First-principles data

Within PBEsol on HSE06 geometries, the W–Sn complex (W_{Hf}–Sn_{Hf}) in baddeleyite-type hafnium oxide (charge +1, spin 1/2, about C1 symmetry, nucleus: W with 7 O at 1.93 to 2.21 Å, part of the defect and with the most spin) (remark: transition-metal guests' couplings missed their lab check; much of the isotropic part may be the PAW potential's error; the PAW potential made test molecules' isotropic parts too large; the orbital term is left out, and may be large; the isotropic part lacks core polarization) is found to have an A_iso(¹⁸³W) of -113 MHz.